First-principles data

## Co3BeAl2 (P-3m1)
r²SCAN results
average volume per atom: 10.4 A^3/atom

## Zr3AlGe2Si3(100) surface (No. 43)
r²SCAN results
electron work function: 3.43 eV

## CuInSe2 (No. 33)
r²SCAN+rVV10 results
density: 5.77 g/cc
formation energy with respect to competing phases: 7 meV per atom
cohesive energy: 3.58 eV atom⁻¹
expt.: CuInSe2 (I-42d): cohesive energy 3.239 eV per atom (heat of atomization); CuInSe2 (chalcopyrite, I-42d): density 5.77 g/cm³

## LiMgPtGa (No. 164)
GGA-PBEsol results
shear modulus: 30 GPa
modulus of elasticity: 80 GPa

## Ru5Al3 (Im-3m)
r²SCAN results
heat of formation: -0.46 eV atom⁻¹

## Mn4CoGe3 (No. 162)
r²SCAN results
average volume per atom: 13.8 A^3/atom

## Li4CaMo3O12 (No. 13)
r²SCAN results
average volume per atom: 10.8 A^3/atom

## Rh2AlGe (P4/mmm), (001) surface
r²SCAN results
surface energy σ: 0.65 J/m2

## Fe2Pt (P2/m)
r²SCAN results
heat of formation: -0.20 eV atom⁻¹

## Rb2NiAl4Si2 (I4/mmm)
r²SCAN+rVV10 results
incompressibility: 32 GPa

## Ac2O3(100) surface (No. 62)
r²SCAN+rVV10 results
surface energy σ: 0.91 J/m2

## antiperovskite Mn3NiN (Pm-3m)
r²SCAN results
net magnetization after relaxing the spin orientations: 0.00 T
energy gain of the most stable spin configuration, collinear or otherwise, over ferromagnetic alignment: 60 meV per magnetic atom

## PrC12Br2 (No. 25)
r²SCAN+rVV10 results
density: 3.46 g/cc
D(EF): 0.124 per eV per atom

## TiSnWO7(001) surface (No. 14)
band alignment in G0W0 (on r²SCAN's bands) results
G0W0 ionization potential: 9.62 eV
G0W0 electron affinity of the most stable surface: 6.59 eV

## NaBaH3 (Pnma)
r²SCAN results
net magnetic moment μ: 0.00 μB/atom

## Ba3Sc2O5F2 (No. 139)
r²SCAN results
computed VBM–CBM gap: 4.45 eV